Crystal & Space group & Case & Method & Remark & Result \\
\hline
reaction 4 ZrCpCl3(g) + 6 H2(g) + 2 SiH4(g) → ZrSi2(s) + 3 ZrCl4(g) + 10 C2H4(g) & - & - & RPBE//rev-vdW-DF2 & this method missed its lab check, putting depositions too far uphill & reaction energy from total electronic energies 0.98 eV; ΔG at 200 °C with each gas at 1 bar 0.32 eV; ΔG at 300 °C with each gas at 1 bar -0.06 eV; ΔG at 400 °C with each gas at 1 bar -0.40 eV \\
SiH3CH3 adsorbed on Si-terminated IrSi(011) (axes b < a < c) precovered with 8.9 Cl per nm² & - & 1.57 nm² surface supercell & RPBE//rev-vdW-DF2 & the same calculation in rev-vdW-DF2 missed its lab check on clean surfaces; it may split as it lands & E_ads − E_ads(clean surface), positive if weaker 0.00 eV \\
amorphous indium gallium oxide with an atomic In:Ga ratio of 1:1 & - & O atom (bonded to 3 In at 2.01 to 2.10 Å), defect-free quenched configuration #6 & LAK on r2SCAN geometries & such values missed their lab check; a learned potential made the glass & ¹⁷O QCC (C_Q) 5.02 MHz \\
zinc-blende GaSb & F-43m & S on Sb's site, charge +1, Td symmetry & HSE06 at r2SCAN's lattice & - & average S–Ga bond length (4 bonds of the defect S, 64-site supercell, single k-point) 2.558 Å \\
3C-SiC & F-43m & Al on Si's site next to B on C's site, 3C polytype, charge -1, spin 1/2, about C3v symmetry, nucleus: Si with 4 C at 1.86 to 1.90 Å, 4.89 Å from the atom with the most spin, mean of 3 alike & DD-PBE0 on HSE06 geometries & - & Voronoi spin population of the atom 0.007 electrons \\
thermal ALD of TaN on N-terminated ε-TaN(10-11) from TaI5, then H2, then NH3 & - & doses: 10 Pa for 2 s then 100 Pa for 10 s then 100 Pa for 10 s, with 5 s purges & a mean-field microkinetic model on rev-vdW-DF2 (worse than guessing on published processes) & this model missed its lab check; the model lacks some of a nitride's states, so a lack of growth may be false; rests on which adsorbates are assumed to crowd each other; by-products leave only because the model's crowding weakens their binding; a dose's limit may be the assumed depth at some temperatures; near this end, the deposit is partly or wholly a higher nitride & onset temperature of the ALD window in a scan from 50 to 400 °C 325 °C \\
amorphous InGaZnO_x (In/Ga/Zn molar ratio 2/1/3) & - & Zn atom (bonded to 4 O; 2.51 Å from the defect) at interstitial H (charge -1; as H on metal; nearest metals In at 1.8 Å, Ga at 1.9 Å, Zn at 2.5 Å, Zn at 3.2 Å and In at 3.3 Å) & r2SCAN & not checked against measurements; a learned potential made the glass; usually not the lowest form at this charge; includes a lasting rearrangement of the glass; without the cell's charged background, about 0.2 eV higher per unit of positive charge; with the core hole its sign may differ & initial-state Zn 1s core-level binding energy shift relative to the Zn average in the defect-free film -0.31 eV; Zn 1s binding energy shift in the initial-state approximation, relative to the same atom without the defect 0.08 eV \\
wurtzite AlN & P63mc & Ca_Al center, charge 0, spin 1/2, about Cs symmetry, nucleus: N with 3 Al at 1.90 to 1.94 Å and 1 Ca at 2.22 Å, with the most spin & DD-PBE0 on HSE06 geometries & - & a_iso(¹⁴N) 22.8 MHz; ¹⁴N dipolar HFCC A_dip (A∥ = A_iso + 2A_dip) 35.5 MHz; ¹⁴N nuclear quadrupole coupling constant 5.06 MHz; Voronoi spin population of the atom 0.747 electrons \\
*SiH2I2 → *SiHI2 + *H on the Si/Ti-terminated Ti5Si3(0001) facet & - & - & rev-vdW-DF2 & the program warned about an electronic state; the barrier may be too low, as DFT didn't follow the whole path; it probably has a faster way to split & Si–H distance in the transition state, breaking bond 2.57 Å; magnitude of the imaginary frequency at the transition state in the rigid-slab approximation 98 cm-1; net QTAIM charge on the adsorbate in the transition state -1.27 e; ZPE difference between transition state and initial state -0.08 eV \\
interstitial Ga near the interface of amorphous SiO2 on amorphous InGaZnO4 (model 2) & - & 2.3 Å into the amorphous SiO2 from interface 2, bonded to 4 O at charge +3, bonded to 1 O at charge +1 & HSE06 & one site in one model; its depth differs with its charge & total spin magnetization in charge state +2 1 Bohr magnetons; length of the shortest bond formed by the Ga atom, with O, charge state +2 1.961 Å; Q(Ga) from IAO analysis, charge state +2 0.80 e; largest atomic Hirshfeld spin population, on Ga, charge state +2 0.55 Bohr magnetons \\
SiO2 on strained Si0.75Ge0.25(001), lattice-matched in-plane to Si & - & Si dangling bond (backed by two Si and one Ge, a model of the Pb1 centre) with added F near the interface, within Si0.75Ge0.25, 1.0 Å from interface no. 1 & r2SCAN & one site in one model; shallow levels aren't counted; a lower structure may be missing & stable charge state across the Si0.75Ge0.25 band gap 0.00 e \\
gaseous BMe2(SiCl3) & - & name: dimethyl(trichlorosilyl)borane & G0W0@ωB97X-D3(BJ)//ωB97X-D3(BJ) & - & BE of occupied level 7 (levels counted from the highest, degeneracies grouped) 14.1 eV; BE of occupied level 8 (levels counted from the highest, degeneracies grouped) 14.6 eV; BE of occupied level 9 (levels counted from the highest, degeneracies grouped) 14.9 eV; BE of occupied level 10 (levels counted from the highest, degeneracies grouped) 15.3 eV; BE of occupied level 11 (levels counted from the highest, degeneracies grouped) 15.8 eV; BE of occupied level 12 (levels counted from the highest, degeneracies grouped) 17.9 eV \\
gas-phase formation of TiHI3 and GeH3I from TiI4 and GeH4 via ligand exchange & - & - & CCSD(T)//ωB97X-D3(BJ) & not checked against measurements & 298 K reaction enthalpy 106.8 kJ mol⁻¹ \\
interstitial H near the interface of pseudomorphic In0.5Ga0.5As on InP(001) & - & 8.9 Å into the In0.5Ga0.5As from interface 1, bonded to 1 As at charge +1, bonded to 1 Ga at charge -1, Fermi level at the VBM of In0.5Ga0.5As, against H2 molecules & r2SCAN & one site in one model; not checked against measurements & E^f (q = +1) 0.80 eV; E^f (q = 0) 1.61 eV; E^f (q = -1) 1.85 eV \\
C at the Σ19 (116)[1-10] symmetric tilt grain boundary in bcc W & - & most stable interstitial site, solute coverage of 1 atom per 0.62 nm² & r2SCAN & this method missed its lab check & energy of the segregated solute minus that of the solute on an interstitial site in bulk W -2.85 eV \\
reaction of adsorbed cyclo[CH(O)CHCH2CH2CHCH] with adsorbed O to adsorbed cyclo[CH(O)CHCHCH2CHCH] and OH on Rh(100) & - & - & rev-vdW-DF2 & not checked against measurements & reaction energy relative to isolated adsorbed species, without coadsorbate interactions -0.53 eV \\
OH adsorbed on Mo(110) with an I precoverage of 5.3 nm⁻² & - & 1.12 nm² surface supercell & rev-vdW-DF2 & the layer rearranges into a higher form than its reference, and a lower one may exist & net atoms-in-molecules (AIM) charge of the adsorbate -0.63 e; work function change upon adsorption, ΔΦ -0.18 eV; largest harmonic frequency of the adsorbed species 3596 cm-1 \\
amorphous InGaZnO_x (In/Ga/Zn molar ratio 2/3/1) & - & O atom (bonded to 2 In and 1 Ga; 2.79 Å from the defect) at interstitial H (charge +1; as a hydroxyl; nearest metals Ga at 2.4 Å, Ga at 2.5 Å, Ga at 2.9 Å, Ga at 2.9 Å and In at 3.4 Å) & r2SCAN & such values missed their lab check; a learned potential made the glass & ¹⁷O QCC (C_Q) 4.60 MHz; quadrupolar asymmetry parameter ηQ 0.74 \\
amorphous InGaZnO4 of low density (5.53 g/cm³) & - & O atom (neighbours Ga at 1.90 Å (which has 4 O), Ga at 1.95 Å (4 O), Zn at 2.09 Å (4 O), In at 2.31 Å (4 O); 2.86 Å from the defect) at an O vacancy (charge +2; the missing O was bonded to 1 In and 2 Ga; nearest metals In at 2.1 Å, Ga at 2.6 Å, Ga at 2.6 Å, In at 3.3 Å and Zn at 3.4 Å) & r2SCAN with a full core hole & such values missed their lab check; a learned potential made the glass & shift in the O K-edge absorption threshold with respect to the same atom without the defect -0.18 eV; shift in the center of gravity of the O K-edge absorption relative to the same atom without the defect 0.08 eV \\
O on N's site with added H near the interface of Si3N4 on the polar faces of GaN & - & 3.9 Å deep in GaN, interface 1, Ga-face (0001) GaN/Si3N4 & HSE06 & one site in one model & total spin magnetization in charge state 0 0.00 Bohr magnetons \\
amorphous In-Ga oxide (In:Ga = 1:5) & - & O atom (bonded to 1 In and 2 Ga; 3.82 Å from the defect) at interstitial H (charge +1; as a hydroxyl; nearest metals Ga at 2.3 Å, Ga at 2.5 Å, In at 2.5 Å, Ga at 2.6 Å and Ga at 3.0 Å) & HSE06 on r2SCAN geometries & such values missed their lab check; a learned potential made the glass & ¹⁷O QCC (C_Q) 5.68 MHz \\
the reaction SiH2Cl2* → SiH2Cl* + Cl* on Ni/Si-terminated NiSi(111) precovered with 1.9 (Cp) per nm² & - & 1.54 nm² cell & harmonic transition-state theory on r2SCAN+rVV10//rev-vdW-DF2 & the same calculation in rev-vdW-DF2 missed its lab check on clean surfaces' barriers; an adsorbed state may be short-lived; getting through the layer probably has a higher barrier; only an estimate, as no saddle converged & decadic logarithm of the forward rate coefficient in s⁻¹ at 200 °C 12.1; decadic logarithm of the forward rate coefficient in s⁻¹ at 300 °C 12.0; decadic logarithm of the forward rate coefficient in s⁻¹ at 400 °C 11.9 \\
gaseous Ir(Me-amd)(NH2)2(CO)2 & - & Me-amd: N,N'-dimethylacetamidinate & ωB97X-D3(BJ) & - & permanent electric dipole moment (μ) 1.85 D \\
bare Ta(110) & - & N atom (in C6H18HfN3; bonded to 2 C and Hf, and to Ta of the surface; one of 2 alike) of the adsorbed product of the step Hf(NMe2)4 → Hf(NMe2)3* + NMe2*, coverage 0.81 per nm² & RPBE ΔSCF on r2SCAN+rVV10 geometries & its lab check passed, but had no case like this; the product may have lower forms & N 1s BE (vs. EF, one-point calibration to experiment) 398.71 eV \\
pseudomorphic Si0.5Ge0.5 layer on the Si(001) substrate & - & Ge atom (bonded to 2 Si at 2.39 to 2.62 Å and 2 Ge at 2.45 to 2.51 Å; 3.5 Å from the defect's centre; 2.4 Å into the Si0.5Ge0.5 from the interface) at a Ge vacancy (charge -2; 4.9 Å into the Si0.5Ge0.5 from the interface) in a stack & PBEsol ΔSCF on HSE06 geometries & atoms' shifts narrowly missed their lab check; one small model of the interface & Ge 2p core-level shift (CLS) referenced to the same atom in the defect-free cell -0.71 eV; ΔEB^initial(Ge 2p) vs. the same atom without the defect -0.58 eV; final-state relaxation contribution to the Ge 2p BE shift vs. the same atom with no defect -0.13 eV \\
the reaction SiH2I2* → SiH2I* + I* on Si-terminated Mo3Si(110) precovered with 5.9 I per nm² & - & 1.35 nm² cell & r2SCAN+rVV10//rev-vdW-DF2 & the same calculation in rev-vdW-DF2 missed its lab check on clean surfaces' barriers; only an estimate, as no saddle converged; it binds differently on the clean surface & transition-state energy relative to that on the clean surface, both referenced to the gas phase 3.33 eV \\
substitutional fluorine impurity (F_O) in an amorphous oxide of In and Zn in the atomic ratio 1:1 & - & O site originally coordinated by two Zn at 1.87 and 1.95 Å and one In at 2.03 Å & DD-PBE0 & a learned potential made the glass; not checked against measurements; one site in one model & Fermi level, counted upwards from the conduction band minimum, at which the ion takes two electrons and parts into a neutral O vacancy and a distant ion (charge +1) -0.02 eV \\
hydroxylated m-HfO2(-111) with 2.3 terminal OH, 2.3 bridging OH and 2.3 H2O per nm² & - & surface O atom (bonded to H and Hf, and to Hf of the adsorbate; accepting an H bond from O; 0.3 Å below the adsorbate-free surface's top heavy atom) beside intact adsorbed Hf(NMe2)4, coverage = 0.76/nm2 & r2SCAN ΔSCF on r2SCAN+rVV10 geometries & its lab check passed, but had no case like this; at best metastable, as a reacted form is lower; a bond of the surface opens & O 1s core-level binding energy (CLBE, from the surface's pre-adsorption vacuum level, aligned to one measured peak) 536.07 eV; O 1s chemical shift referenced to the substrate's own O 1s line 1.34 eV; initial-state contribution to the O 1s core-level shift relative to the substrate peak 0.60 eV; final-state term of ΔEB(O 1s) relative to the substrate peak 0.74 eV \\
amorphous Ga2O3 & - & Ga atom (neighbours O at 1.91, 1.91, 1.92 and 1.99 Å; H at 1.64 Å; nearest metal Ga at 2.75 Å; 1.64 Å from the defect) at an O vacancy with one H 2.6 Å away (charge -1; as H on metal; the missing O was bonded to 4 Ga; the metals nearest to the vacant site are Ga at 1.5 Å, Ga at 1.8 Å, Ga at 2.3 Å, Ga at 2.3 Å and Ga at 3.3 Å) & r2SCAN & not checked against measurements; a learned potential made the glass; metals trap two of the electrons; without the cell's charged background, about 0.2 eV higher per unit of positive charge; with the core hole its sign may differ & initial-state Ga 1s core-level binding energy shift relative to the Ga average in the defect-free film -0.09 eV; Ga 1s binding energy shift in the initial-state approximation, relative to the same atom without the defect -0.55 eV \\
diffusion of Bi along the coincidence interface between Cu(111) and N-terminated TiN(111) & - & 4:3 coincidence cell, rotation angle 30°, TiN strained by -2.4% and -2.4% & r2SCAN & this method missed its lab check; an idealized interface & energy penalty for substitutional occupancy by Bi relative to its most stable state there 0.41 eV; relative stability of the Bi_Cu–V_Cu pair (energy above the most stable Bi state there) 0.00 eV \\
the product complex of the gas-phase ligand exchange Cu(P(CH3)3)(acac) + AlCl3 → Cu(P(CH3)3)Cl + Al(acac)Cl2 & - & singlet; acac: acetylacetonate & r2SCAN-D4//ωB97X-D3(BJ) & not checked against measurements & 298 K enthalpy referenced to the isolated reactants -224.5 kJ mol⁻¹ \\
gas-phase formation of RhCl2I and SiH2ClI from RhCl3 and SiH2I2 via ligand exchange & - & - & transition-state theory with Eckart tunneling on ωB97M-V//ωB97X-D3(BJ) & not checked against measurements; a ground state's spin is unsure; needs a change of spin, so may be far slower; overstated, as the saddle lies below the reactants & log₁₀ k∞ at 100 °C (singlet PES, k∞ in cm³ molec⁻¹ s⁻¹) -9.8; log₁₀ k∞ at 200 °C (singlet PES, k∞ in cm³ molec⁻¹ s⁻¹) -10.5; log₁₀ k∞ at 300 °C (singlet PES, k∞ in cm³ molec⁻¹ s⁻¹) -11.3; log₁₀ k∞ at 400 °C (singlet PES, k∞ in cm³ molec⁻¹ s⁻¹) -11.9 \\